First-principles data

Within vdW-DF-C09, Ga₈P₅As₃ [P1] is found to have a computed widest gap near the Fermi level of 1.266 eV and a computed gap between filled and empty levels of 1.266 eV.
As substituting for O in LaYO3 [P-6m2] (1 in 18) was studied in hybrid DFT (HSE06), where its computed widest gap near the Fermi level equals 1.586 eV, its computed gap between filled and empty levels equals 1.586 eV, its net spin moment of the cell equals 1 μB and its largest spin moment on one atom equals 0.522 μB.
A Te-on-I substitution (Te(I)) (next to 2 In, 1 Na and 3 Rb) in rubidium sodium indium iodide (Rb₂NaInI₄) [P2/m] (1 of 16 replaced) was studied in hybrid DFT (HSE06), where its computed widest gap near the Fermi level equals 2.242 eV, its computed gap between filled and empty levels equals 0.488 eV, its net spin moment of the cell equals 1 μB and its largest spin moment on one atom equals 0.280 μB.
hexagonal K₃Bi [P6₃/mmc] was studied in hybrid DFT (HSE06), where its computed widest gap near the Fermi level equals 0.565 eV and its computed gap between filled and empty levels equals 0.565 eV.
Zn₂Si₂As₃Sb [C2] was studied in DSH, where its computed widest gap near the Fermi level equals 1.318 eV and its computed gap between filled and empty levels equals 1.318 eV.
A Zr-on-Ti substitution (Zr(Ti)) (6-fold site) in TiO₂(B) (1 of 12 replaced) was studied in hybrid DFT (HSE06), where its computed widest gap near the Fermi level equals 4.513 eV and its computed gap between filled and empty levels equals 4.513 eV. In the lab, TiO2 (TiO2 (B), C2/m) shows a band gap of 3.0 eV (n-type).
Within hybrid DFT (HSE06), Co substituting for Ge in α-GeTe [R3m] (1 in 16) (remark: doubtful: the moment doesn't fit the electron count, so bands are partly filled on this k-mesh) is found to have a computed widest gap near the Fermi level of 0.738 eV, a computed gap between filled and empty levels of 0.000 eV, a net spin moment of the cell of 1.751 μB and a largest spin moment on one atom of 1.882 μB. In the lab, undoped GeTe (R3m) shows an optical gap of 0.8 eV (crystalline, approximate absorption edge, probably Burstein-shifted above the true gap).
Within DFT (r2SCAN), a Mg-on-Pb substitution (Mg(Pb)) in galena (PbS) [Fm3̄m] (1 of 16 replaced) is found to have a computed widest gap near the Fermi level of 0.667 eV and a computed gap between filled and empty levels of 0.667 eV. When undoped PbS (Fm-3m) is measured, the band gap is 0.41 eV (bulk).
Within hybrid DFT (HSE06), an isolated sheet of ruthenium iodide (RuI₃) (remark: doubtful) is found to have a computed widest gap near the Fermi level of 1.046 eV.
Sb substituting for As (site 1 of 3) in Al6PAs5 [C222] (1 in 10) was studied in r²SCAN+rVV10, where its computed widest gap near the Fermi level equals 1.502 eV and its computed gap between filled and empty levels equals 1.502 eV.
A B-on-Al substitution (B(Al)) in ZnAlSiN₃ [P1] (1 of 6 replaced) was studied in hybrid DFT (HSE06), where its computed widest gap near the Fermi level equals 4.930 eV and its computed gap between filled and empty levels equals 4.930 eV.
titanium tin oxide (Ti₃SnO₈) [P2] was studied in DSH, where its computed widest gap near the Fermi level equals 4.940 eV and its computed gap between filled and empty levels equals 4.940 eV.